Computed values

r2SCAN+D3(BJ) run on Ga3InS2Te2 in P3m1, pressurized to 6 GPa finished: lowest zone-center optical phonon frequency (negative if imaginary) = 34.12 1/cm